Computed values

| crystal | symmetry | case | functional | remark | result | measured |
|---|---|---|---|---|---|---|
| orthorhombic zirconium(IV) silicate | Pmc21, #26 | - | HSEsol | - | computed band gap 6.06 eV | ZrSiO4 (amorphous): band gap 6.0 eV |
| SnGeO4 | Cmmm | +0.8% uniaxial strain along [100] | PBE | without LO-TO splitting | maximum zone-center phonon frequency (no LO-TO splitting) 738 cm⁻¹ | - |